Calculated properties

1. Au$_3$Ca$_2$Sb$_3$O$_8$ (#155): SevenNet-l3i5 (machine-learned potential) (remark: without LO-TO splitting) highest optical phonon frequency at Γ 380 1/cm
2. AuLiS (#194): BLYP (remark: without LO-TO splitting) highest optical phonon frequency at Γ 136 1/cm
3. CuLiRbBr$_4$ (#119): PET-OMat-S (machine-learned potential) (remark: without LO-TO splitting) highest optical phonon frequency at Γ 217 1/cm
4. YSb (Fm-3m), on the lattice of ScSb: DFT (PBEsol) (remark: without LO-TO splitting) highest optical phonon frequency at Γ 221 1/cm
5. ZnCdSSe (#156), +2.4% uniaxial strain along [0001]: DFT-LDA (remark: without LO-TO splitting) highest optical phonon frequency at Γ 274 1/cm
6. AuScF$_4$ (#166): PET-MAD-S 1.6+D3(BJ) (machine-learned potential) (remark: without LO-TO splitting) highest optical phonon frequency at Γ 494 1/cm
7. NbBiLi$_2$O$_6$ (#148): MACE-MPA-0 (machine-learned potential) (remark: without LO-TO splitting) highest optical phonon frequency at Γ 711 1/cm
8. CoSe (#194): DFT (PBE) (remark: without LO-TO splitting) highest optical phonon frequency at Γ 229 1/cm
9. InZnPt$_6$ (#123): MACE-MPA-0 (machine-learned potential) (remark: without LO-TO splitting) highest optical phonon frequency at Γ 174 1/cm
10. CrTa$_7$N$_8$ (#164): SevenNet-l3i5 (machine-learned potential) (remark: without LO-TO splitting) highest optical phonon frequency at Γ 618 1/cm
11. SnHfO$_4$ (#65), +2.4% uniaxial strain along [001], other dimensions held: PET-MAD-S 1.6+D3(BJ) (machine-learned potential) (remark: without LO-TO splitting) highest optical phonon frequency at Γ 762 1/cm
12. CdCaAsI (#25): PET-MAD-S 1.6 (machine-learned potential) (remark: without LO-TO splitting) highest optical phonon frequency at Γ 247 1/cm